WRe2S6, sheet / HSE06@PBE / theoretical minimum direct band gap: 1.140 eV
rock-salt BaTe in No. 225, under uniaxial strain of +2.4% in the [001] direction, other dimensions fixed / PBEsol+SOC / theoretical minimum direct band gap: 1.611 eV